{"formula": "MgHg2Te3", "sg": "No. 44", "xc": "DD-RSH-CAM", "theoretical direct band gap [eV]": 1.131}
{"formula": "Sc3GaN4", "sg": "No. 47", "xc": "LDA", "theoretical direct band gap [eV]": 0.335}